According to r2SCAN molecular dynamics, one impact of a neutral 50 eV Ne atom on monoclinic-phase HfO2(-111) without adsorbates (incident along the normal, aimed at a point 0.1 Å from the highest Hf atom, on a line that passes 1.69 Å from O at the top and 0.10 Å from Hf 0.9 Å below the top, slab at 0 K) (remark: not checked against measurements; the pseudopotentials make the closest collision's repulsion too high; one trajectory, not a mean) has a number of the slab's bonds left broken (between the atoms that remain, after relaxing) of 0.00.
According to r2SCAN molecular dynamics, one impact of a neutral 8 eV He atom on adsorbate-free W(100) (incident along the normal, on a line that passes 0.55 Å from W at the top and 1.49 Å from W 1.5 Å below the top, slab at 0 K) (remark: not checked against measurements; one trajectory, not a mean) has a number of slab bonds that remain broken of 0.00.
According to r2SCAN molecular dynamics, one impact of a neutral 25 eV Ar atom on Si(100)-(2×1), with one Cl on each dimer atom (incident along the normal, on a line that passes 0.51 Å from Cl 1.9 Å above the top and 0.27 Å from Si at the top, slab at 0 K) (remark: not checked against measurements; a longer run might end differently; one trajectory, not a mean) has a number of slab bonds that remain broken of 0.00.
According to r2SCAN molecular dynamics, one impact of a neutral 4 eV Xe atom on adsorbate-free Pt(111) (incidence angle 45° from the surface normal, impact parameters 1.37 and 0.74 Å to two top-layer Pt atoms, slab at 0 K) (remark: not checked against measurements; one trajectory, not a mean) has a number of slab bonds that remain broken of 0.00.